Relaxed structures from a DFT study of the aqueous equilibrium [Ag(CH2N5)(H2O)] + CH2N5⁻ ⇌ [Ag(CH2N5)2]⁻ + H2O; ligand, in any protonation state: 5-aminotetrazolate

They can include metastable forms and fragments. Learned potentials proposed many of the starting structures.

A dissolved species (1 Ag, 2 C, 4 H and 10 N atoms, charge -1, singlet), relaxed in B3LYP-D4 in a continuum of water:
17
pbc="F F F"
Ag 0.412 0.295 -0.55
N 1.591 -1.712 2.1
C 2.233 -1.814 0.892
N 1.882 -1.146 -0.223
N 2.721 -1.582 -1.195
N 3.522 -2.459 -0.68
N 3.252 -2.639 0.63
H 2.14 -2.008 2.903
H 1.088 -0.842 2.257
N -3.074 0.643 -0.14
C -2.39 1.7 -0.685
N -1.058 1.737 -0.873
N -0.788 2.973 -1.362
N -1.9 3.628 -1.455
N -2.936 2.867 -1.04
H -2.626 -0.265 -0.232
H -4.069 0.623 -0.348

A dissolved species (1 Ag, 2 C, 4 H and 10 N atoms, charge -1, singlet), relaxed in B3LYP-D4 in a continuum of water:
17
pbc="F F F"
Ag 0.007 -0.054 -0.132
N -3.416 -0.571 0.526
C -3.081 0.467 -0.305
N -1.822 0.815 -0.63
N -1.932 1.92 -1.407
N -3.188 2.208 -1.532
N -3.949 1.322 -0.856
H -2.731 -1.32 0.592
H -4.371 -0.908 0.429
N 3.431 0.801 -0.15
C 3.088 -0.435 0.335
N 1.834 -0.923 0.374
N 1.944 -2.186 0.855
N 3.194 -2.429 1.084
N 3.953 -1.357 0.772
H 4.338 1.145 0.157
H 2.7 1.507 -0.112

A dissolved species (1 Ag, 2 C, 4 H and 10 N atoms, charge -1, singlet), relaxed in B3LYP-D4 in a continuum of water:
17
pbc="F F F"
Ag 0.395 0.253 0.338
N -0.816 3.282 1.684
C 0.312 2.743 2.247
N 0.877 1.58 1.871
N 1.917 1.383 2.719
N 1.96 2.373 3.551
N 0.97 3.255 3.293
H -0.944 4.277 1.852
H -0.999 3.011 0.721
N -0.827 -4.135 -2.598
C -0.532 -2.828 -2.278
N -0.229 -2.401 -1.047
N -0.09 -1.072 -1.203
N -0.296 -0.717 -2.446
N -0.581 -1.807 -3.157
H -0.689 -4.37 -3.578
H -0.427 -4.827 -1.969

A dissolved species (1 Ag, 2 C, 4 H and 10 N atoms, charge -1, singlet), relaxed in B3LYP-D4 in a continuum of water:
17
pbc="F F F"
Ag -0.18 -0.338 -0.806
N -3.142 1.527 -0.409
C -3.054 0.706 -1.504
N -1.98 -0.044 -1.816
N -2.277 -0.644 -2.995
N -3.461 -0.266 -3.359
N -3.989 0.584 -2.452
H -2.552 1.273 0.38
H -4.089 1.778 -0.137
N 3.737 -0.489 2.93
C 3.094 -0.617 1.719
N 1.827 -0.251 1.493
N 1.618 -0.624 0.218
N 2.686 -1.179 -0.296
N 3.644 -1.192 0.631
H 4.752 -0.467 2.869
H 3.366 0.242 3.533

A dissolved species with 12 outer waters (1 Ag, 2 C, 28 H, 10 N and 12 O atoms, charge -1, singlet), relaxed in B3LYP-D4 in a continuum of water:
53
pbc="F F F"
Ag 1.407 -1.029 -0.465
N 2.886 -0.652 2.709
C 3.593 -1.332 1.769
N 3.166 -1.59 0.516
N 4.135 -2.331 -0.061
N 5.086 -2.51 0.794
N 4.793 -1.903 1.955
H 3.415 -0.329 3.514
H 2.158 -0.01 2.379
N -2.028 -1.583 -0.042
C -1.653 -0.705 -1.021
N -0.385 -0.426 -1.365
N -0.453 0.572 -2.275
N -1.694 0.87 -2.469
N -2.486 0.097 -1.7
H -1.373 -2.345 0.127
H -3.014 -1.877 -0.067
O 0.805 1.305 1.805
H -0.127 0.984 1.919
H 0.909 2.004 2.468
O -3.458 1.996 0.372
H -4.14 2.539 -0.089
H -3.217 1.332 -0.303
O -4.936 -2.204 -0.091
H -5.314 -1.944 0.762
H -5.159 -1.462 -0.704
O 0.939 2.63 -0.63
H 0.929 2.099 0.202
H 0.658 2.008 -1.328
O -5.032 3.507 -1.351
H -4.254 3.512 -1.964
H -5.72 3.008 -1.818
O -5.245 -0.151 -1.921
H -5.635 0.654 -1.546
H -4.263 0.004 -1.887
O 6.504 -1.989 4.139
H 5.9 -1.941 3.35
H 7.261 -1.433 3.902
O -2.643 3.553 -2.74
H -2.349 2.617 -2.828
H -2.183 3.842 -1.917
O 3.716 -3.1 -2.732
H 3.893 -2.871 -1.786
H 3.141 -3.879 -2.691
O -1.48 3.964 -0.228
H -0.61 3.516 -0.352
H -2.085 3.262 0.099
O 7.504 -3.864 0.359
H 7.502 -4.142 -0.568
H 6.639 -3.396 0.484
O -1.766 0.411 2.1
H -1.863 -0.359 1.497
H -2.374 1.075 1.721

A dissolved species with 12 outer waters (1 Ag, 2 C, 28 H, 10 N and 12 O atoms, charge -1, singlet), relaxed in B3LYP-D4 in a continuum of water:
53
pbc="F F F"
Ag 0.888 -1.322 -0.432
N -2.453 -1.579 0.695
C -2.248 -1.515 -0.658
N -1.039 -1.455 -1.244
N -1.275 -1.284 -2.561
N -2.556 -1.24 -2.748
N -3.208 -1.382 -1.581
H -1.722 -2.063 1.239
H -3.396 -1.857 0.959
N 5.228 -0.565 2.731
C 4.474 -0.796 1.616
N 3.136 -0.809 1.582
N 2.842 -1.139 0.312
N 3.925 -1.314 -0.39
N 4.977 -1.106 0.402
H 6.198 -0.276 2.572
H 4.757 -0.074 3.485
O 7.637 -1.179 -0.234
H 6.647 -1.167 -0.082
H 7.781 -0.646 -1.03
O -0.362 -2.84 2.274
H -0.674 -3.386 3.01
H 0.106 -2.071 2.698
O 8.131 0.129 2.14
H 8.042 -0.292 1.249
H 8.226 1.075 1.958
O -4.107 2.419 -2.811
H -3.276 2.52 -2.285
H -3.832 1.863 -3.573
O -4.822 1.855 1.107
H -5.055 1.32 0.301
H -5.29 1.428 1.84
O -3.099 0.654 -4.732
H -3.525 0.358 -5.55
H -3.029 -0.146 -4.152
O -2.147 1.257 1.038
H -3.087 1.546 1.149
H -2.214 0.274 1.015
O 0.981 -0.735 3.327
H 0.522 0.129 3.203
H 1.782 -0.7 2.741
O -0.466 1.247 -3.645
H -1.26 1.274 -4.213
H -0.468 0.316 -3.338
O -5.304 0.509 -1.215
H -4.661 -0.233 -1.311
H -4.942 1.208 -1.817
O -0.307 1.71 2.989
H -1.024 1.591 2.314
H -0.766 1.975 3.8
O -1.704 2.528 -1.43
H -1.775 1.971 -0.622
H -1.189 2.017 -2.092

A dissolved species with 12 outer waters (1 Ag, 2 C, 32 H, 10 N and 14 O atoms, charge -1, singlet), relaxed in B3LYP-D4 in a continuum of water:
59
pbc="F F F"
Ag -0.42 -0.562 0.602
N 2.85 -1.049 1.868
C 2.389 -1.935 0.953
N 1.152 -1.918 0.415
N 1.083 -2.993 -0.392
N 2.208 -3.623 -0.352
N 3.062 -2.998 0.478
H 3.86 -1.006 2.031
H 2.321 -0.19 1.997
N -3.627 0.252 -0.686
C -3.105 1.072 0.283
N -1.919 0.867 0.884
N -1.78 1.86 1.783
N -2.83 2.613 1.739
N -3.69 2.154 0.809
H -2.937 -0.065 -1.385
H -4.47 0.624 -1.118
O 0.867 1.519 2.715
H -0.077 1.762 2.554
H 1.182 2.144 3.385
O -1.652 -0.748 -2.619
H -1.513 -1.687 -2.338
H -0.793 -0.32 -2.486
O -0.233 2.44 -1.598
H -0.565 3.319 -1.283
H -0.955 1.817 -1.432
O 1.93 -5.835 -2.037
H 2.148 -5.077 -1.435
H 2.649 -5.855 -2.687
O -0.811 4.962 -0.705
H 0.016 5.043 -0.176
H -1.547 5.126 -0.071
O 5.689 -3.565 1.018
H 6.176 -3.577 0.18
H 4.732 -3.421 0.765
O -3.414 -2.635 0.109
H -3.591 -1.695 -0.097
H -2.711 -2.899 -0.525
O 5.821 -1.12 2.285
H 5.874 -2.012 1.861
H 6.059 -1.27 3.212
O -0.566 -5.519 -3.199
H -0.427 -5.306 -4.135
H 0.344 -5.624 -2.825
O -1.34 -3.315 -1.687
H -1.21 -4.083 -2.291
H -0.468 -3.244 -1.218
O -5.139 4.276 -0.263
H -5.992 4.379 0.183
H -4.752 3.439 0.108
O 1.879 2.221 0.205
H 1.533 1.912 1.072
H 1.112 2.182 -0.413
O 1.651 4.937 0.611
H 1.593 5.077 1.568
H 1.804 3.963 0.505
O -2.911 5.398 1.108
H -3.728 5.243 0.585
H -2.81 4.543 1.582
